Q: What does r2SCAN+SOC give for a cadmium-for-lithium substitution (site 1 of 3) in lithium platinate (C2/m) (site fraction 1/12) (remark: doubtful: it includes the strain energy of another functional's geometry)?
A: The substitution energy is 3.8 eV.

Q: What does r2SCAN-L give for a strontium-for-barium substitution in Ba₂Mg₁₇ (R-3m) (site fraction 1/4) (remark: doubtful: it includes the strain energy of another functional's geometry)?
A: The substitution energy is 0.2 eV.

Task: estimate the AM05 result for a lithium-for-magnesium substitution (site 1 of 2) in Mg₂MnO₆Pb (R3) (site fraction 1/8) (remark: doubtful: it includes the strain energy of another functional's geometry).
Answer: substitution energy 2.9 eV

Q: What does BEEF-vdW give for a silver-for-gold substitution in AuCuPd₆Sn₄ (P-3m1) (site fraction 1/4) (remark: doubtful: it includes the strain energy of another functional's geometry)?
A: The substitution energy is -0.1 eV.

Q: What does PET-OMat-S (machine-learned potential) give for a phosphorus-for-silicon substitution (site 3 of 4) in Ge₅Si₂ (Cm) (site fraction 1/12)?
A: The substitution energy is 0.3 eV.

Task: estimate the MS0 result for Pt substituting for Ag in MgIrAgIn (F-43m) (1 in 8) (remark: doubtful: it includes the strain energy of another functional's geometry).
Answer: substitution energy -0.9 eV

Q: What does PET-OMAD-S (machine-learned potential) give for Sn substituting for Si in a sheet of SiTe2 (1 in 8)?
A: The substitution energy is 0.0 eV.

Q: What does r2SCAN+SOC give for a germanium-for-aluminum substitution (14-fold site) in Al₂CuIr (Cmme) (site fraction 1/24) (remark: doubtful: it includes the strain energy of another functional's geometry)?
A: The substitution energy is 2.1 eV.

Q: What does GGA-PBEsol give for a silver-for-titanium substitution in C15 Cr₂Ti (site fraction 1/8)?
A: The substitution energy is 2.3 eV.

Task: estimate the GGA-PBEsol result for an aluminum-for-gallium substitution (site 1 of 2) in Ga₂Mg₃N₈Si₃ (P-4) (site fraction 1/4).
Answer: substitution energy -1.8 eV

Q: What does HSE give for a cadmium-for-gallium substitution (site 3 of 3) in Ga₅InSb₆ (P-4m2) (site fraction 1/10) (remark: doubtful: it includes the strain energy of another functional's geometry)?
A: The substitution energy is 0.9 eV.

Q: What does r²SCAN give for a germanium-for-indium substitution in Ga₉In₂Mg (P4/mmm) (site fraction 1/8) (remark: doubtful: it relaxed to a cell whose proportions differ from the given one's by over 8%)?
A: The substitution energy is -0.2 eV.

Q: What does r²SCAN give for Bi substituting for Te in Pb2SnSe2Te (P-3m1) (1 in 4) (remark: doubtful)?
A: The substitution energy is 1.6 eV.

Task: estimate the optPBE-vdW result for a tin-for-silicon substitution (next to 6 Pt and 3 Ti) in Pt₄Si₄Ti₃ (C2/m) (site fraction 1/12) (remark: doubtful: it includes the strain energy of another functional's geometry).
Answer: substitution energy 1.5 eV

Q: What does PET-MAD-S 1.6 (machine-learned potential) give for Pb substituting for In in In2SnO5 (Cmcm) (1 in 8)?
A: The substitution energy is 2.2 eV.

Q: What does r2SCAN+D3(BJ) give for an oxygen-for-nitrogen substitution in IN₂Sr₂ (C2/c) (site fraction 1/12)?
A: The substitution energy is -2.1 eV.

Q: What does HSE give for a boron-for-nitrogen substitution in AgBa₂CoN (P4/mmm) (site fraction 1/6)?
A: The substitution energy is 2.5 eV.

Task: estimate the r2SCAN+rVV10 result for Sb substituting for W in Ba3W2O9 (R-3c) (1 in 4).
Answer: substitution energy 6.0 eV

Task: estimate the r²SCAN result for Lu substituting for Y in YPt2Cu (I4/mmm) (1 in 8).
Answer: substitution energy -0.3 eV

Q: What does r2SCAN+SOC give for a silicon-for-phosphorus substitution in Ag₂CuPSe₄ (I-4) (site fraction 1/5)?
A: The substitution energy is -1.1 eV.

Task: estimate the GGA-PBEsol result for Ge substituting for Al in TiMo5Al2 (P-4m2) (1 in 8).
Answer: substitution energy -0.4 eV

Q: What does r²SCAN give for Sb substituting for Ni (site 2 of 2) in CaNi4O8 (R-3m) (1 in 8)?
A: The substitution energy is -1.6 eV.

Q: What does HSE give for a calcium-for-magnesium substitution (site 1 of 2) in BiMgO₃ (R3) (site fraction 1/8) (remark: doubtful: it includes the strain energy of another functional's geometry)?
A: The substitution energy is -1.1 eV.

Task: estimate the optB88-vdW result for a zirconium-for-calcium substitution in CaIr₂Sn₂ (Cmme) (site fraction 1/6) (remark: doubtful: it includes the strain energy of another functional's geometry).
Answer: substitution energy 0.9 eV